Formula & Symmetry & Case & Theory & Result & measured \\
\hline
TaTiRu2Co2 & Imm2 & - & WC & density of states N(E) averaged over approximately E_F ± 0.2 eV 1.197 states/eV per atom & - \\
full-Heusler MnCo2Si & - & at 5 GPa & GGA-PBEsol & density of states N(E) averaged over approximately E_F ± 0.2 eV 0.297 states/eV per atom; average Fermi velocity 5.230 10⁵ m/s; DOS spin polarization near E_F 94.81 %; largest on-site spin moment 2.915 μB; ħω_p (directional average) 4.731 eV; ρ_0λ averaged over transport directions 12.59 10⁻¹⁶ Ω m² & MnCo2Si (L21, Fm-3m) at ambient pressure: ordered moment 3.6 μB (for Mn) \\
Li2AuSb & F-43m & +0.8% uniaxial strain along [111] & revPBE & density of states N(E) averaged over approximately E_F ± 0.2 eV 0.073 states/eV per atom & - \\
Ti3NiPd2Ge3 & Amm2 & - & AM05 & density of states N(E) averaged over approximately E_F ± 0.2 eV 0.557 states/eV per atom & - \\
cobalt aluminide & R-3m & -2% biaxial strain in the (0001) plane & LAK & density of states N(E) averaged over approximately E_F ± 0.2 eV 0.492 states/eV per atom; average Fermi velocity 4.869 10⁵ m/s; DOS spin polarization near E_F -39.74 %; largest on-site spin moment 1.523 μB & - \\
SrSc2PbO6 & P4/mmm & at 2 GPa & GGA-PBE & density of states N(E) averaged over approximately E_F ± 0.2 eV 0.981 states/eV per atom & - \\
SnTe & P63/mmc & - & optB88-vdW & density of states N(E) averaged over approximately E_F ± 0.2 eV 0.112 states/eV per atom; ΔE relative to Cmcm 23.02 meV/atom & - \\
TiNiZn2 & P4/mmm & - & GGA-PBEsol & density of states N(E) averaged over approximately E_F ± 0.2 eV 0.867 states/eV per atom; average Fermi velocity 3.332 10⁵ m/s & - \\